First-principles data

| Crystal | Symmetry | System | Theory | Remark | Result |
|---|---|---|---|---|---|
| Ba₂BiNbO₆ | R3̄ | (0001) in-plane biaxial strain of +2%, no out-of-plane cell relaxation | GGA-PBEsol | - | energy relative to the unstrained structure 11.78 meV/atom; mean in-plane normal stress in the tension-positive convention 5.779 GPa |
| CuInSiS₄ | I4̄ | -1% isotropic strain within the (001) plane | r2SCAN+D4 | - | energy relative to the unstrained structure 0.591 meV/atom; mean in-plane normal stress in the tension-positive convention -0.448 GPa |
| palmierite-type Ba₃Nb₂O₈ | R3̄m | (0001) in-plane biaxial strain of -2.4%, no out-of-plane cell relaxation | r²SCAN | - | energy relative to the unstrained structure 9.415 meV/atom; mean in-plane normal stress in the tension-positive convention -3.815 GPa |
| Mg₂Si | Fm3̄m | (111) in-plane biaxial strain of +2%, no out-of-plane cell relaxation | N12 | - | energy relative to the unstrained structure 7.805 meV/atom; mean in-plane normal stress in the tension-positive convention 3.010 GPa |
| Hf₃SnO₈ | I4̄2m | +3.6% isotropic strain within the (001) plane | GGA-PBEsol | - | energy relative to the unstrained structure 44.69 meV/atom; mean in-plane normal stress in the tension-positive convention 16.97 GPa |
| CdGeN2 | I-42d | +1.6% biaxial strain in the (001) plane | PET-OMat-S (machine-learned potential) | - | energy relative to the unstrained structure 3.504 meV/atom; mean in-plane normal stress in the tension-positive convention 2.570 GPa |
| w-AlN | - | uniaxially strained by -0.5% along [0001] | revTPSS | - | energy relative to the unstrained structure 0.282 meV/atom; σ_uniaxial (tensile > 0) -1.564 GPa |
| AgInSn₂ | P4/mmm | shear strain of +6.75% between the [100] and [001] directions | HSE06 | doubtful | energy relative to the unstrained structure 3.956 meV/atom |